Calculated properties

formula & space group & case & theory & result & measured \\
\hline
intermetallic WCo$_{5}$ & Cmmm & - & LDA & magnetization M 0.37 μB per atom & - \\
ordered W$_{0.5}$Mo$_{0.5}$Ru & P4/mmm & - & PBEsol & density of states within about 0.4 eV of the Fermi energy 0.959 states/eV per atom & - \\
rutile vanadium dioxide & - & - & r²SCAN & ΔH$_{f}$ -2.62 eV/atom & formation enthalpy -713 kJ/mol (tetragonal) \\
MnCoFe6Pd2Ni2 & Pm & 1 + 1 superlattice & PET-OMat-S (machine-learned potential) & atomic volume 12.1 Å3/atom & - \\